{"compound": "tetragonal Cu2SCl", "space_group": "P-4m2, #115", "method": "r²SCAN", "volume [Å³/atom]": 18.5}
{"compound": "triclinic Ca2Se7O16", "space_group": "P1, #1", "method": "r²SCAN", "net magnetic moment [μB/atom]": 0.00}
{"compound": "rhombohedral gadolinium orthoferrite (GdFeO3)", "space_group": "R3c, #161", "method": "r²SCAN+U", "net magnetic moment [μB/atom]": 0.00, "measured": "GdFeO3 (orthoferrite, Pnma): saturation moment per atom 0.0098 μB (in a saturating field, weak ferromagnetic moment of canted antiferromagnet)"}
{"compound": "orthorhombic calcium lutetium oxide CaLu2O4", "space_group": "Pnma, #62", "method": "G0W0 from r²SCAN", "theoretical excess of the least direct gap over the band gap by G0W0, before the exciton [eV]": 0.00}